Formula; Case; Functional; Remark; Result
SiF2CH3 adsorbed on Mo(110); -; rev-vdW-DF2; this method missed its lab check; formation energy (against CH4(g), SiH4(g), HF(g) and H2(g)) -3.58 eV
Ti(CH3NCH2)(N(CH3)2)3 adsorbed on Al-terminated γ-TiAl(110); -; r2SCAN+rVV10//rev-vdW-DF2; "the same calculation in rev-vdW-DF2 missed its lab check; the slab's lower magnetic state isn't used"; formation energy (against Ti(s), CH4(g), NH3(g) and H2(g)) 5.10 eV
CH3CH(CH2)NC(CH2)NC(CH3)CH3 adsorbed on Ni/Si-terminated NiSi(111); -; r2SCAN+rVV10//rev-vdW-DF2; "the same calculation in rev-vdW-DF2 missed its lab check; the surface itself rearranges"; formation energy (against CH4(g), NH3(g) and H2(g)) 6.33 eV
CCCHCC adsorbed on the Al-terminated θ-CuAl2(001) surface; -; optB88-vdW//rev-vdW-DF2; the same calculation in rev-vdW-DF2 missed its lab check; formation energy (against CH4(g) and H2(g)) 7.89 eV
CHCHCO adsorbed on the Rh(111) surface; -; RPBE//rev-vdW-DF2; the same calculation in rev-vdW-DF2 missed its lab check; formation energy (against CH4(g), H2O(g) and H2(g)) 4.66 eV
CHCCH/RuAl(100) (Al-terminated); -; optB88-vdW//rev-vdW-DF2; the same calculation in rev-vdW-DF2 missed its lab check; formation energy (against CH4(g) and H2(g)) 4.09 eV
Ir(CH2CHCHCH2) adsorbed on the Ir(211) surface; -; RPBE//rev-vdW-DF2; the same calculation in rev-vdW-DF2 missed its lab check; formation energy (against Ir(s), CH4(g) and H2(g)) 3.32 eV
H_O (one H on an O site) in amorphous In-Ga-Zn oxide with In:Ga:Zn = 4:2:3; mean over 3 sites with 1 In + 1 Ga + 1 Zn around the site, Fermi level at the conduction band minimum, against ½O2 and ½H2; DFT-HSE06; "a learned potential made the glass; not checked against measurements; some of its traps are shallow in r2SCAN, and may ionise in a larger cell"; formation energy (charge -1) 4.60 eV
hydrogen interstitial (H_i) in a-In-Ga-Zn-O with In:Ga:Zn = 1:3:6; mean over sites, Fermi level at the conduction band minimum, against ½H2; DD-PBE0; "a learned potential made the glass; not checked against measurements"; "formation energy (charge +1) -0.03 eV; formation energy (charge -1, counting only the hydride at -1) 0.27 eV"
MoCl2 on Si-terminated h-MoSi2(10-11); -; RPBE//rev-vdW-DF2; "the same calculation in rev-vdW-DF2 missed its lab check; a bond is so stretched that an adsorbate may be little more than its pieces; some starts fell apart, so it may be short-lived"; formation energy (against Mo(s), HCl(g) and H2(g)) -1.45 eV
AlFI/Al3Ta(110) (Al-terminated); -; optB88-vdW//rev-vdW-DF2; the same calculation in rev-vdW-DF2 missed its lab check; formation energy (against Al(s), HF(g), HI(g) and H2(g)) -3.64 eV
F on O's site in amorphous Ga-Zn oxide (Ga:Zn = 5:1); at an O site originally bonded to Ga at 1.85 Å, Ga at 1.85 Å, Ga at 1.89 Å, Fermi level at the conduction band minimum, against ½F2 and ½O2; DD-PBE0; "a learned potential made the glass; not checked against measurements; one site in one model; a lower form of another sort isn't counted"; formation energy (charge +1) 1.39 eV
WI adsorbed on the W(110) surface; -; optB88-vdW//rev-vdW-DF2; "the same calculation in rev-vdW-DF2 missed its lab check; a pose with a barely broken bond is lower; some starts fell apart, so it may be short-lived"; formation energy (against W(s), HI(g) and H2(g)) -0.84 eV
CH3CH(CH3)C(CH3)CH3 adsorbed on Ru(0001); -; optB88-vdW//rev-vdW-DF2; "the same calculation in rev-vdW-DF2 missed its lab check; some starts fell apart, so it may be short-lived"; formation energy (against CH4(g) and H2(g)) 3.17 eV
atomic H adsorbed on Si-terminated C54-TiSi2(111) precovered with 8.8 Br per nm²; 1.36 nm² of surface per periodic cell; rev-vdW-DF2; "this method missed its lab check on clean surfaces; the surface itself rearranges; the layer has a lower arrangement that the search missed; the search may have missed a lower arrangement of the layer; may include a further rebuilding of the surface; the layer is metastable"; "formation energy (against H2(g)) -0.39 eV; change in adsorption energy from the clean surface (positive if weaker) -0.13 eV"
CH3N adsorbed on the Ni(111) surface; -; RPBE//rev-vdW-DF2; the same calculation in rev-vdW-DF2 missed its lab check; formation energy (against CH4(g), NH3(g) and H2(g)) 1.26 eV